## trigonal AlGeP (space group P3m1, trigonal)
DFT (r2SCAN) results
formation enthalpy: -0.4 eV/atom

## triclinic ordered Cd0.2Hg0.8Se0.2S0.8 (space group P1, triclinic)
BEEF-vdW results
formation enthalpy: -0.2 eV/atom

## hexagonal ordered Hf0.5Ti0.5N (space group P63/mmc, hexagonal)
PET-OMAD-S (machine-learned potential) results
formation enthalpy: -1.9 eV/atom

## triclinic InSe3 (space group P1, triclinic)
PBEsol+D3(BJ) results
remark: doubtful: it includes the strain energy of another functional's geometry
formation enthalpy: -0.2 eV/atom

## TiNi4Al5 (space group P4/mmm)
DFT (r2SCAN) results
formation enthalpy: -0.6 eV/atom

## Sc7Co2Se2 (space group Imm2)
hybrid DFT (HSE06) results
remark: doubtful: it includes the strain energy of another functional's geometry
formation enthalpy: -0.7 eV/atom

## tetragonal Y3CuZnAg (space group I4/mmm, tetragonal)
r²SCAN+D3(BJ) results
formation enthalpy: -0.3 eV/atom

## tetragonal ordered ZnSe0.2Te0.8 (space group I-4m2, tetragonal)
DFT-PBEsol results
formation enthalpy: -0.4 eV/atom

## orthorhombic Au2Ag (space group Cmcm, orthorhombic)
DFT-PBEsol results
formation enthalpy: 0.0 eV/atom

## trigonal Nb2Ru (space group P-3m1, trigonal)
DFT (r2SCAN) results
formation enthalpy: -0.3 eV/atom

## orthorhombic Y3RhPd2In2Sn (space group Amm2, orthorhombic)
hybrid DFT (HSE06) results
remark: doubtful: it includes the strain energy of another functional's geometry
formation enthalpy: -1.0 eV/atom

## TiNbRu2 (space group P4/mmm)
GAM results
remark: doubtful: it includes the strain energy of another functional's geometry
formation enthalpy: -0.5 eV/atom